[vdW-DF2] Zr2NbIr2 (space group Immm): theoretical energy gap = 0.00 eV